Calculated properties

With LDA, we obtain for AlSiS (R-3m) (at 4 GPa) a calculated smallest direct gap of 1.425 eV.